First-principles data

Task: estimate the ωB97M-V/SMD//B3LYP-D4 result for the second intermediate in the aqueous cleavage of the Si-F bond of SiF3-F by NH3 (3 further explicit waters, etchant at 1 mol/L, associative path; at this point: adduct).
Answer: Wiberg bond index (WBI) for the Si-F bond to the departing group 0.57, intrinsic atomic orbital partial charge on the central silicon atom 2.09 e, leaving-fluorine IAO charge -0.62 e and Wiberg bond index of the newly formed Si–O bond 0.48

Task: estimate the ωB97M-V/SMD//B3LYP-D4 result for the first intermediate in the aqueous cleavage of the Si-F bond of Si(OH)2F-F by acid hydrolysis with H3O⁺ (3 further explicit waters, etchant at 1 mol/L, associative path; at this point: adduct).
Answer: Wiberg bond index (WBI) for the Si-F bond to the departing group 0.60, intrinsic atomic orbital partial charge on the central silicon atom 2.00 e and leaving-fluorine IAO charge -0.60 e